We ran HSE06@PBE on Mg3O4Zn (space group No. 221) (+0.8% biaxial strain in the (001) plane) and found that its calculated bandgap energy is 3.91 eV.

When CdClHO (space group No. 186) (-1.2% uniaxial strain along [11-20]) is calculated with GLLB-SC, the calculated bandgap energy is 4.72 eV.

We ran r2SCAN on O2Ti (space group No. 154) (+1.6% biaxial strain in the (0001) plane) and found that its calculated bandgap energy is 3.82 eV. Experimentally, unstrained O2Ti (phase not stated) has a band gap of 3.2 eV.

When AlAs2B3N2 (space group No. 44) is calculated with LDA, the calculated bandgap energy is 0.00 eV.

When W2SSe3 (space group P-3m1) is calculated with optB88-vdW, the calculated bandgap energy is 0.72 eV.

When CsCl-type AlNi is calculated with revPBE, the calculated bandgap energy is 0.00 eV. In the lab, it shows a band gap of 0 eV (CsCl structure, metallic, no gap).

We ran r2SCAN+rVV10 on an ultrathin sheet of Hf2S2Se4Zr (+2.25% uniaxial strain in its plane, at right angles to a shortest lattice vector) and found that its calculated bandgap energy is 1.15 eV.

We ran rev-vdW-DF2 on S5Se3SnTaW2 (space group No. 156) (+1.6% biaxial strain in the (0001) plane) and found that its calculated bandgap energy is 0.00 eV.

When CCdO3 (space group No. 167) (on the lattice of MgCO3) is calculated with HSE06@PBE, the calculated bandgap energy is 5.60 eV.

When Mg6O12STe (space group No. 148) is calculated with PBE0@PBE, the calculated bandgap energy is 5.71 eV.

When Ti2N2O (space group Cmc21) (-4.5% uniaxial strain along [100]) is calculated with GW (G0W0@PBE), the calculated bandgap energy is 3.39 eV.

When ZrCoBi (space group F-43m) is calculated with GW (G0W0@PBEsol), the calculated bandgap energy is 1.15 eV.